Calculated properties

[r²SCAN] Ni4SrGeP2 (P4/mmm): ratio of absorption cross-section to particle volume for a small sphere suspended in water at wavelengths of 400 to 700 nm = 30 μm²/μm³, ratio of absorption cross-section to particle volume for a small sphere suspended in water at wavelengths of 700 to 1350 nm = 6.2 μm²/μm³
[r²SCAN] In2Pd5Ge (Pbam): ratio of absorption cross-section to particle volume for a small sphere suspended in water at wavelengths of 400 to 700 nm = 23 μm²/μm³, ratio of absorption cross-section to particle volume for a small sphere suspended in water at wavelengths of 700 to 1350 nm = 5.8 μm²/μm³
[r²SCAN] ZnCo8 (I4/mmm): ratio of absorption cross-section to particle volume for a small sphere suspended in water at wavelengths of 400 to 700 nm = 16 μm²/μm³, ratio of absorption cross-section to particle volume for a small sphere suspended in water at wavelengths of 700 to 1350 nm = 3.7 μm²/μm³
[r²SCAN] Ag2AuGa (P4/mmm): ratio of absorption cross-section to particle volume for a small sphere suspended in water at wavelengths of 400 to 700 nm = 21 μm²/μm³, ratio of absorption cross-section to particle volume for a small sphere suspended in water at wavelengths of 700 to 1350 nm = 2.2 μm²/μm³
[r²SCAN] RuFeZrHf (F-43m): ratio of absorption cross-section to particle volume for a small sphere suspended in water at wavelengths of 400 to 700 nm = 9.6 μm²/μm³, ratio of absorption cross-section to particle volume for a small sphere suspended in water at wavelengths of 700 to 1350 nm = 5.1 μm²/μm³
[r²SCAN] Ag4Cu (I4/mmm): ratio of absorption cross-section to particle volume for a small sphere suspended in water at wavelengths of 400 to 700 nm = 40 μm²/μm³, ratio of absorption cross-section to particle volume for a small sphere suspended in water at wavelengths of 700 to 1350 nm = 0.47 μm²/μm³
[r²SCAN] Ag5Te4 (I4/m): ratio of absorption cross-section to particle volume for a small sphere suspended in water at wavelengths of 400 to 700 nm = 18 μm²/μm³, ratio of absorption cross-section to particle volume for a small sphere suspended in water at wavelengths of 700 to 1350 nm = 13 μm²/μm³
[r²SCAN] ZnHf2Sb3 (P-4m2): ratio of absorption cross-section to particle volume for a small sphere suspended in water at wavelengths of 400 to 700 nm = 12 μm²/μm³, ratio of absorption cross-section to particle volume for a small sphere suspended in water at wavelengths of 700 to 1350 nm = 6.7 μm²/μm³
[r²SCAN] Heusler Zn2MgY: ratio of absorption cross-section to particle volume for a small sphere suspended in water at wavelengths of 400 to 700 nm = 13 μm²/μm³, ratio of absorption cross-section to particle volume for a small sphere suspended in water at wavelengths of 700 to 1350 nm = 6.5 μm²/μm³
[r²SCAN] GaZn2PtSr (Imm2): ratio of absorption cross-section to particle volume for a small sphere suspended in water at wavelengths of 400 to 700 nm = 27 μm²/μm³, ratio of absorption cross-section to particle volume for a small sphere suspended in water at wavelengths of 700 to 1350 nm = 4.5 μm²/μm³
[r²SCAN] Ga2Ti6C (P4/mmm): ratio of absorption cross-section to particle volume for a small sphere suspended in water at wavelengths of 400 to 700 nm = 13 μm²/μm³, ratio of absorption cross-section to particle volume for a small sphere suspended in water at wavelengths of 700 to 1350 nm = 5.0 μm²/μm³
[r²SCAN] RhVTa (P4mm): ratio of absorption cross-section to particle volume for a small sphere suspended in water at wavelengths of 400 to 700 nm = 10 μm²/μm³, ratio of absorption cross-section to particle volume for a small sphere suspended in water at wavelengths of 700 to 1350 nm = 3.4 μm²/μm³